Calculated properties

Within r2SCAN+rVV10 with independent particles and HSE06's gap, at 1550 nm, LiGeSbSe3 (P3m1) (gap: HSE06, wavelength: 1550, thickness: 500) is found to have a real part of the refractive index at 1550 nm (provided the direct gap exceeds the photon energy) of 4.40 and a Δn at 1550 nm (for hν < direct Eg) of 0.288.